Computed values

the elementary step CH3OH* → CH3O* + H* on the Ru(10-15) surface precovered by 1.2 chd nm⁻² (1.69 nm² cell, chd: 1,3-cyclohexadiene) was studied in optB88-vdW//rev-vdW-DF2 (remark: the same calculation in rev-vdW-DF2 missed its lab check on clean surfaces' barriers; any barrier to entering the layer is left out), where its apparent activation barrier, referenced to the gas-phase reactant equals -0.26 eV. Within RPBE//rev-vdW-DF2, the reaction Rh(MeCp)(chd)* → Rh(cyclo[C(CH2)CHCHCHCH])(chd)* + H* on Rh(111) precovered with 1.3 (MeCp) per nm² (1.57 nm² cell, chd: 1,3-cyclohexadiene) (remark: any barrier to entering the layer is left out) is found to have an apparent activation barrier, referenced to the gas-phase reactant of 1.49 eV. Within r²SCAN+rVV10//rev-vdW-DF2, the reaction Ir(C2H4)2(Cp)* → Ir(cyclo[CCHCHCHCH])(C2H4)2* + H* on Ir(211) precovered with 7.7 NH per nm² (1.82 nm² cell) (remark: the same calculation in rev-vdW-DF2 missed its lab check on clean surfaces' barriers; any barrier to entering the layer is left out) is found to have an apparent activation barrier, referenced to the gas-phase reactant of -0.64 eV. HCOOH* → HCO* + OH* on (CH3)3CN-precovered Mo(110) (1.7 (CH3)3CN/nm²) (1.75 nm² cell) was studied in optB88-vdW//rev-vdW-DF2 (remark: the same calculation in rev-vdW-DF2 missed its lab check on clean surfaces' barriers; any barrier to entering the layer is left out), where its apparent activation barrier, referenced to the gas-phase reactant equals -1.52 eV.